At the DFT-r2SCAN level, InMnP in P4/nmm (on the lattice of MgMnP) shows an average nearest-neighbor distance of 2.413 Å and a ⟨dNN⟩ (In site, 9-fold coordination) of 2.889 Å.
According to DFT-PBEsol, LiAlS2 in P-3m1 has an incompressibility of 66 GPa.